tetragonal Ba$_4$AuGa (space group No. 123) by HSE06 -> shear modulus (Hill average) 9.41 GPa, Young's modulus (Hill average) 23.47 GPa, elastic constant C11 38.72 GPa, elastic constant C12 8.10 GPa, elastic constant C13 7.85 GPa, elastic constant C33 20.12 GPa
monoclinic Pt$_5$Ge (space group No. 12) by HSE03 -> volume 15.2 Å³/atom
orthorhombic Nb$_4$SiCN$_2$ (space group No. 25) by rMS-RPBEl -> calculated band gap 0.00 eV
orthorhombic Mg$_3$MoP$_4$ (space group No. 31) by PBEsol -> lowest optical phonon at the zone centre (negative if imaginary) 45.21 cm⁻¹